V6WGe (Amm2), neutral point defect Ge_V (site 3 of 4), vs. pure elements, 32 atoms/cell by SCAN (remark: doubtful: it includes the strain energy of another functional's geometry) → E_form 0.25 eV
TeO3 (P6322), neutral point defect H_i, oxygen-rich, 48 atoms/cell by revTPSS (remark: doubtful: it includes the strain energy of another functional's geometry) → E_form -0.83 eV
LaTi2Ir2 (I4/mmm), neutral point defect Ti_i, vs. pure elements, 25 atoms/cell by r2SCAN meta-GGA → E_form 1.94 eV
Ni2CuAl3 (P21/m), neutral O interstitial, 24-atom cell, from the pure elements by r2SCAN meta-GGA → E_form -0.85 eV